Simulation summary

formula, space group, case, theory, remark, hole mass (harmonic mean over directions) [m_e]
AlCoLa2O6, "R-3, No. 148", -, r2SCAN meta-GGA, -, 3.392
Mg3CdS3Se, "Amm2, No. 38", -, optB88-vdW, -, 0.505
Cd2BeSeTe2, "I-4m2, No. 119", -, MS0, -, 0.264
PtSn2Se6, "R-3, No. 148", -, r2SCAN+rVV10, -, 0.380
ZrS2 (zirconium(IV) sulfide), "R-3m, No. 166", "2D form, 2 layers", rVV10, -, 0.277
Zn2CaRb2Se2S2, "Cm, No. 8", -, DFT-LDA, doubtful, 0.726
RbCs3Ge2Cl6Br2, "Amm2, No. 38", -, r2SCAN meta-GGA, -, 0.235
Lu2CsBr7, "Cmmm, No. 65", -, mBEEF, doubtful, 2.249
TaLaN2O, "Pbcm, No. 57", -, vdW-DF, -, 2.725
Ga4SeSTe4, "Cm, No. 8", -, DFT-LDA, doubtful, 0.357
NbSc2NaN4, "Fmm2, No. 42", -, HSE06 hybrid DFT, -, 1.588
HgCa2Br6, "C2/m, No. 12", -, DFT-LDA, doubtful, 1.103